Computed values

crystal & symmetry & method & average volume per atom [A^3/atom] \\
\hline
NiCrO3 & P-1 & r2SCAN+U & 9.6 \\